Simulation summary

| Compound | Functional | Energy difference ΔE with respect to the C2221 phase [meV atom⁻¹] |
|---|---|---|
| fluorite SiO2 | BLYP | 1439 |